Computed values

Mg3Mn3V2S8 (P-3m1) / r2SCAN / total magnetic moment per atom 0.00 μB/atom
trigonal Be2AuN (P-3m1) / r2SCAN / total magnetic moment per atom 0.00 μB/atom
orthorhombic NiLaSi2 (Cmcm) / r2SCAN / total magnetic moment per atom 0.00 μB/atom
2H-TaLiS2 / BEEF-vdW / total magnetic moment per atom 0.00 μB/atom